Calculated properties

Formula & Space group & Theory & Density of states within about 0.4 eV of the Fermi level [states/eV per atom] \\
\hline
LaCu2Ga3 & P6/mmm & r²SCAN+rVV10 & 0.304 \\